Computed values

MnHfAs2 (space group P-3m1), P substituting for As (next to 3 Hf and 3 Mn), 1 in 16 by r2SCAN meta-GGA => density of states N(E) averaged over approximately E_F ± 0.4 eV 0.329 states/eV per atom, spin polarization near E_F 0.73 %, total spin magnetic moment of the cell 32.76 μB, maximum local spin moment 4.115 μB
Sn4GeSi3 (space group R3m), Al substituting for Sn (site 1 of 4), 1 in 16 by HSE12 => density of states N(E) averaged over approximately E_F ± 0.4 eV 0.092 states/eV per atom
Pd9Au2Ag (space group P4/mmm), neutral N interstitial, 24-atom cell by r2SCAN meta-GGA => density of states N(E) averaged over approximately E_F ± 0.4 eV 0.982 states/eV per atom
Ga4 Ir3 Pt1 Sr2 (space group P-4m2, No. 115), neutral Pt-on-Ir antisite (4-fold site), calculated in a cell of 30 atoms by r2SCAN+D3(BJ) => density of states N(E) averaged over approximately E_F ± 0.4 eV 0.370 states/eV per atom
Ba3 Nb2 O9 Sc1 (space group P-3m1, No. 164) by HSE03 => density of states N(E) averaged over approximately E_F ± 0.4 eV 0.203 states/eV per atom
Zr2Cu3Ga (space group Fmmm) by DFT (PBEsol) => density of states N(E) averaged over approximately E_F ± 0.4 eV 0.554 states/eV per atom
Sc5 Si3 (space group P6_3/mcm, No. 193), W substituting for Sc (15-fold site), substituted fraction x = 1/30 by optB88-vdW => density of states N(E) averaged over approximately E_F ± 0.4 eV 0.684 states/eV per atom
Hg2 Pb4 Sn1 Te8 Zn1 (space group C2/m, No. 12) by vdW-DF2 => density of states N(E) averaged over approximately E_F ± 0.4 eV 0.273 states/eV per atom
P1 Ru1 Ti1 (space group P31m, No. 157), S substituting for P (next to 6 Ru and 3 Ti), substituted fraction x = 1/9 by DFT (PBEsol) => density of states N(E) averaged over approximately E_F ± 0.4 eV 0.652 states/eV per atom
NiAs-type SnCu, Pd substituting for Sn, 25% Pd doping by WC => density of states N(E) averaged over approximately E_F ± 0.4 eV 0.448 states/eV per atom
Y1 Zn1 Zr2 (space group P4mm, No. 99), neutral Y vacancy defect, calculated in a cell of 32 atoms by DFT (PBEsol) => density of states N(E) averaged over approximately E_F ± 0.4 eV 1.030 states/eV per atom
Mg1 N5 Zr4 (space group I4/m, No. 87) by BEEF-vdW => density of states N(E) averaged over approximately E_F ± 0.4 eV 0.233 states/eV per atom
Ir1 Ni1 Sc1 Ti1 (space group F-43m, No. 216), Pt substituting for Ni, substituted fraction x = 1/8 by optB86b-vdW => density of states N(E) averaged over approximately E_F ± 0.4 eV 0.908 states/eV per atom
B2 NiMn (space group Pm-3m, No. 221), W substituting for Mn, 12.5% W doping by MS1 => density of states N(E) averaged over approximately E_F ± 0.4 eV 0.762 states/eV per atom, spin polarization near E_F -41.58 %, total spin magnetic moment of the cell 34.9 μB, maximum local spin moment 3.863 μB
Ba3 O6 Ti2 (space group I4/mmm, No. 139) by HSE06 hybrid DFT => density of states N(E) averaged over approximately E_F ± 0.4 eV 0.214 states/eV per atom
AgCu7 (space group P2/m) by BEEF-vdW => density of states N(E) averaged over approximately E_F ± 0.4 eV 0.283 states/eV per atom